Calculated properties

CuAu-I ordered In0.5Ga0.5As by DFT-HSE06 → theoretical Eg 0.69 eV [measured: In0.5Ga0.5As (alloy): band gap = 0.8 eV (polycrystal, 100 K, direct, n = 5e16 to 2.5e18 cm-3, photoconductivity)]
NaLuS2 (11-20) surface (R-3m, #166), 5.8 Å slab by DFT-PBEsol → theoretical Eg 1.76 eV